Formula  Symmetry  System  Functional  Result
monoclinic AlGaO₃  Cm, #8  N_O defect (next to 3 Ga), 5.56% N-doped  DFT (PBEsol)  cell length a 12.11 Å; lattice parameter b 2.988 Å; c lattice constant 5.729 Å; mean distance between the dopant and its 3 nearest neighbours 1.909 Å; relative change in volume per atom 0.799 %
orthorhombic W₃TaC₄  Pmm2, #25  -  DFT (PBEsol)  cell length a 2.926 Å; lattice parameter b 5.685 Å; c lattice constant 5.075 Å